DFT results

Ge3Si3N8 (Cc), neutral silicon vacancy (site 1 of 3), 28-atom simulation cell by HSE → calculated widest gap in the density of states around EF 2.127 eV, calculated energy gap between occupied and unoccupied states 0.000 eV, total spin magnetic moment of the cell 4 μB, maximum local spin moment 0.705 μB
Pb3CdSn2Se6 (P1), gallium on the lead site (site 1 of 3), 1 in every 6 substituted by HSE → calculated widest gap in the density of states around EF 0.231 eV, calculated energy gap between occupied and unoccupied states 0.000 eV
ferroelectric LiTaO3 (R3c), Cd substituting for Ta, 1 in 8 by GGA-PBEsol → calculated widest gap in the density of states around EF 3.183 eV, calculated energy gap between occupied and unoccupied states 0.000 eV [experimental value: undoped LiTaO3 (R3c): band gap = 4.7 eV]
SrAl4O7 (C2/c), barium on the strontium site, 1 in every 4 substituted by HSE → calculated widest gap in the density of states around EF 5.501 eV, calculated energy gap between occupied and unoccupied states 5.501 eV [experimental value: SrAl4O7 (C2/c): optical gap = 5.11 eV (powder, doped with 15% Dy3+, combustion synthesis, UV absorption)]
InAl3P2As2 (Pm), neutral phosphorus interstitial, 32-atom simulation cell by MS0 (remark: doubtful) → calculated widest gap in the density of states around EF 0.480 eV
Cs2NbSBr5 (I4mm) by SCAN0 → calculated widest gap in the density of states around EF 3.358 eV, calculated energy gap between occupied and unoccupied states 3.358 eV
AsNbO4 (P21) by HLE16 → calculated widest gap in the density of states around EF 2.900 eV, calculated energy gap between occupied and unoccupied states 2.900 eV
TaCoGe (F-43m) by LDA → calculated widest gap in the density of states around EF 1.209 eV, calculated energy gap between occupied and unoccupied states 1.209 eV
cubic TiS2 (Fd-3m), Ge substituting for Ti, 1 in 16 by HSE → calculated widest gap in the density of states around EF 0.355 eV, calculated energy gap between occupied and unoccupied states 0.355 eV [experimental value: undoped TiS2 (1T, P-3m1): band gap = 0.17 eV]
B3 BeTe, sulfur on the tellurium site, 1 in every 27 substituted by HSE → calculated widest gap in the density of states around EF 2.742 eV, calculated energy gap between occupied and unoccupied states 2.742 eV [experimental value: undoped BeTe (F-43m): band gap = 2.8 eV (indirect)]
HfSiO4 (I41/amd), V substituting for Si, 1 in 8 by DD-RSH-CAM (remark: doubtful) → calculated widest gap in the density of states around EF 5.769 eV [experimental value: undoped HfSiO4 (amorphous): band gap = 6.0 eV]
Sn2S3Se (Cm), arsenic on the sulfur site (site 3 of 3), 8.33% As doping by LDA → calculated widest gap in the density of states around EF 0.396 eV, calculated energy gap between occupied and unoccupied states 0.000 eV
Sc3InS6 (R3) by HSE → calculated widest gap in the density of states around EF 2.411 eV, calculated energy gap between occupied and unoccupied states 2.411 eV
Ca2PbI6 (P-31m), neutral lead-on-calcium antisite defect, 27-atom simulation cell by DD-r²SCANH → calculated widest gap in the density of states around EF 4.651 eV, calculated energy gap between occupied and unoccupied states 4.651 eV
HfZr3S6Se2 (P2/m), lutetium on the zirconium site (site 3 of 3), 1 in every 6 substituted by GGA-PBEsol (remark: doubtful) → calculated widest gap in the density of states around EF 0.337 eV
β-As2Te3 (R-3m), bromine on the tellurium site (6-fold site), 1 in every 21 substituted by HSE06+D3(BJ) → calculated widest gap in the density of states around EF 0.239 eV, calculated energy gap between occupied and unoccupied states 0.000 eV [experimental value: undoped As2Te3 (monoclinic, C2/m): band gap = 1.0 eV (0 K)]